Calculated properties

## thermal ALD of TiSi2 on Si/Ti-terminated C54-TiSi2(131) (axes a < b < c) from Ti(CH3)2Cp2, then SiH3N(CH3)2, doses: 10 Pa for 2 s then 100 Pa for 10 s, with 5 s purges
a mean-field microkinetic model on r2SCAN+rVV10//rev-vdW-DF2 (worse than guessing on published processes) results
remark: this model missed its lab check; the model has no sink for the precursor's carbon, so any that stays limits growth; saturation is unsure, as dense layers rebuild the surface; no growth of TiSi2, with solid C favoured; that may be false, as this functional puts deposition too far uphill
net growth per cycle (GPC) of Si at 200 °C: 0.00 atoms/nm²
net growth per cycle (GPC) of Ti at 200 °C: 0.00 atoms/nm²
net growth per cycle (GPC) of Si at 400 °C: 0.00 atoms/nm²
net growth per cycle (GPC) of Ti at 400 °C: 0.00 atoms/nm²